DFT results

slab model of the tetragonal Hf0.5Zr0.5O2 (101) surface (P42/nmc, free-standing, 5 cation layers), 4 HF adsorbed on each side of the slab per 45 Å² cell, Hf and Zr on alternating planes, indexed to a 3.6 × 3.6 × 5.2 Å bulk cell / PBEsol on r2SCAN+rVV10 geometries (remark: not checked against measurements; it may have no barrier to the lower form; sensitive to the arrangement of H; only metastable) / magnitude of the difference between its faces' vacuum levels 0.21 eV